Simulation summary

When WO3 (space group P63cm) is calculated with PBE0, the theoretical smallest valence-to-conduction band separation at the same k-point is 4.23 eV, the ρ is 6.41 g/cm^3 and the energy relative to competing phases is 9 meV per atom. Experimentally, WO3 (P21/c) has a smallest direct gap of 3.5 eV (direct optical gap, photoelectrochemical) and a density of 7.16 g/cm³ (specific gravity).
When GdCuHg10Se4S8 (space group No. 1) is calculated with r²SCANh, the ρ is 7.31 g/cm^3 and the energy relative to competing phases is 70 meV per atom.
We ran DFT-HSE06 on Rb2SnP2 (space group Ibam) and found that its theoretical smallest valence-to-conduction band separation at the same k-point is 2.27 eV and its theoretical band gap including spin-orbit coupling is 1.99 eV.
When the (0001) surface of Al2Zr2Ti2Se4S7 (space group No. 164) is calculated with vdW-DF3-opt2, the E_surf is 0.15 J m-2.
We ran DFT-HSE06 on Cs3Pb4CuF12 (space group No. 71) and found that its volume is 21.1 Å³ per atom.
We ran r²SCAN+rVV10 on Ge3Se2S (space group No. 156) and found that its volume is 22.1 Å³ per atom.
We ran DFT-r2SCAN on Rh4Pd2Pt (space group No. 166) and found that its ρ is 13.61 g/cm^3, its energy relative to competing phases is 12 meV per atom, its cohesive energy is 5.09 eV atom⁻¹ and its D(E_F) is 1.37 per eV per atom.
We ran DFT-r2SCAN on VTcSi4 (space group No. 11) and found that its ΔH_f is -0.47 eV atom⁻¹.
When the (0001) surface of W2N (space group No. 194) is calculated with DFT-r2SCAN, the H2O adsorption energy (r2SCAN) is -0.52 eV, the NH3 adsorption energy (r2SCAN) is -0.92 eV and the r²SCAN relative adsorption energy ΔΔE_ads(H2O − NH3) is 0.40 eV.
When Lu3ScAl8 (space group No. 160) is calculated with DFT-r2SCAN, the modulus of elasticity in shear is 75 GPa and the elastic modulus (E) is 176 GPa.
When Sc5In7Sn8 (space group I4/m) is calculated with DFT-r2SCAN, the ΔH_f is -0.32 eV atom⁻¹.
When Ba7Cu8ZnSi16O48 (space group No. 1) is calculated with DFT-HSE06 (remark: the magnetic order is undecided), the maximum local magnetic moment is 0.74 Bohr magnetons, the μ_0M_s is 0.00 T and the energy advantage of parallel spin alignment over the best alternative arrangement is -2.5 meV per magnetic atom.